First-principles data

- MgIn2GeN4 (I-42m): r2SCAN+rVV10 shear modulus μ 69 GPa, modulus of elasticity 179 GPa